When Hf2Sn in P63/mmc is calculated with DFT (r2SCAN), the volume is 21.3 Å^3/atom.